At the DFT (PBE) level, rhombohedral PbSe2Sn [#166] shows a volume of 29 Å³ per atom.

At the DFT (PBE) level, YScInAlO6 [R3] (+3% uniaxial strain along [1-100]) shows a volume of 12 Å³ per atom.

According to PBE+U, monoclinic CrMgO6Y2 [#14] has a volume of 11 Å³ per atom.

At the DFT (r2SCAN) level, WTi3Si3Ge [Pm] (-1.2% biaxial strain in the (001) plane) shows a volume of 15 Å³ per atom.